Li2SrSnSe4 [I-42m] by hybrid DFT (HSE06) (remark: doubtful: it includes the strain energy of another functional's geometry) → formation energy -1.3 eV atom⁻¹
Ba2Pt4GeSb3 [P-4m2] by vdW-DF-cx (remark: doubtful: it includes the strain energy of another functional's geometry) → formation energy -0.8 eV atom⁻¹
La2PtAuGa4Al8 [I4/mmm] by hybrid DFT (HSE06) → formation energy -0.7 eV atom⁻¹
Y3NbO7 [Pnma] by MACE-MPA-0 (machine-learned potential) → formation energy -3.4 eV atom⁻¹
Fe6AlSi [P4/mmm] by DFT-PBEsol → formation energy -0.2 eV atom⁻¹
ScSbSe3 [P21/m] by rVV10 → formation energy -1.0 eV atom⁻¹
stannite Ag2ZnSiSe4 by SevenNet-0 (machine-learned potential) → formation energy -0.4 eV atom⁻¹
L12 TaRh3 by PET-OMat-S (machine-learned potential) → formation energy -0.6 eV atom⁻¹
C4H9NO4S [Pc] by r²SCAN+D4 → formation energy -0.6 eV atom⁻¹
Mo2CoNiSi2 [F-43m] by optPBE-vdW (remark: doubtful: it includes the strain energy of another functional's geometry) → formation energy 0.0 eV atom⁻¹
Pt2TeSe6 [P-31m] by AM05 → formation energy -0.2 eV atom⁻¹
CaGeC2O6 [R-3] by DFT (r2SCAN) → formation energy -1.8 eV atom⁻¹